Simulation summary

| compound | space group | functional | result |
|---|---|---|---|
| AgVTi₂ | P4/mmm, tetragonal | DFT (r2SCAN) | closest Ti–V contact distance 2.67 Å; closest Ti–Ag contact distance 2.88 Å |
| CuP₂O₆ | C2/c, monoclinic | r2SCAN shifted to the HSE06 gap | absorption threshold for vertical transitions at α = 1 μm⁻¹ 4.06 eV; calculated absorption onset relative to the band gap 0.19 eV; absorption threshold for vertical transitions at α = 10 μm⁻¹ 4.14 eV; absorption coefficient at 589 nm from direct transitions 0.00 per μm; ideal PCE at 0.5 μm absorber thickness (direct transitions only) 0.0 % |